Q: What does r2SCAN with HSE06 band edges give for F on O's site in Zn2Ti3O8 in P4332 (site 24e at 0.11 0.14 0.39, in the growth that favours it most) (remark: further charges may be stable)?
A: The formation energy E_f of the defect with charge +1 for a Fermi level at the top of the valence band is -3.30 eV and the formation energy E_f of the defect with charge 0 for a Fermi level at the top of the valence band is 0.56 eV.

Q: What does r2SCAN with HSE06 band edges give for antisite Ga on the Ca sublattice in monoclinic Ca3Ga2N4 in C2/c (4e (0, 0.1, 0.25), under optimal growth conditions for forming this defect)?
A: The formation energy E_f of the defect with charge +1 for a Fermi level at the top of the valence band is 0.56 eV, the formation energy E_f of the defect with charge 0 for a Fermi level at the top of the valence band is 2.62 eV and the formation energy E_f of the defect with charge -1 for a Fermi level at the top of the valence band is 4.77 eV.

Q: What does r2SCAN with HSE06 band edges give for an O interstitial in fluorite cerium(IV) oxide (under the most favorable growth conditions for the defect) (remark: further charges may be stable)?
A: The formation energy E_f of the defect with charge -2 for a Fermi level at the top of the valence band is 7.21 eV.

Q: What does r2SCAN with HSE06 band edges give for O vacancy in β-La2WO6 in P212121 (site 4a at 0.17 0.3 0.25, in the growth that favours it most) (remark: further charges may be stable)?
A: The formation energy E_f of the defect with charge +2 for a Fermi level at the top of the valence band is -6.00 eV, the formation energy E_f of the defect with charge +1 for a Fermi level at the top of the valence band is -2.09 eV and the formation energy E_f of the defect with charge 0 for a Fermi level at the top of the valence band is 1.96 eV.